Computed values

Formula  Space group  Case  Functional  Result
Ga₂SeS₂  Cc  -  r²SCAN  electron Frohlich coupling 0.742; electron polaron binding 23 meV; electron polaron mass 0.29 m_e; hole Frohlich coupling 1.78; hole polaron binding 58 meV; mean longitudinal polar phonon 31 meV
Ba₂MnTaO₆  I4/mmm  at 300 K  r²SCAN+U  cubic forces at classical thermal displacements percent of harmonic 15; four phonon percent of heat carrying phonons scattering 7; tunnelling percent of conductivity 5